Computed values

[r²SCAN] tetragonal Ba4Hf3O10(001) surface [I4/mmm], O-terminated, with Ba beneath, from the bulk band edges: IP = 4.0 eV